Computed values

We ran ωB97X-D3(BJ) on gaseous Rh(Me-amd)2⁺ (singlet, cation of: bis(N,N'-dimethylacetamidinato)rhodium) (remark: a ground state's spin is unsure) and found that its Hirshfeld charge on the Rh atom is 0.44 e and its Hirshfeld charge on each N,N'-dimethylacetamidinato ligand is 0.28 e.